{"compound": "AuHf3N", "space_group": "Pm-3m", "system": "-2% biaxial strain in the (110) plane", "method": "OFR2", "density of states within about 0.2 eV of the Fermi level [states/eV per atom]": 0.551, "energy relative to the unstrained cell [meV/atom]": 13.75, "mean in-plane stress, positive in tension [GPa]": -6.823}
{"compound": "Hf2La2O5Se2", "space_group": "I4/mmm", "method": "DFT (PBEsol)", "computed band gap [eV]": 1.71}
{"compound": "TiNbCo2Cu", "space_group": "Ama2", "method": "PET-OMat-S (machine-learned potential)", "transverse speed of sound in a polycrystal [km/s]": 2.601, "elastic Debye temperature [K]": 363.5}
{"compound": "ordered TiTe0.5Se0.5", "space_group": "P-6m2", "method": "HSE06 hybrid DFT", "remark": "doubtful: it includes the strain energy of another functional's geometry", "energy of formation [eV per atom]": -0.90}